Computed values

ScInN2(110) (space group P4/mmm), film thickness 9.2 Å / HSE06 / calculated smallest direct gap 1.397 eV
CsFe2SiAs (space group I4mm) / MACE-MPA-0 (machine-learned potential) / formation energy from the elements -0.10 eV atom⁻¹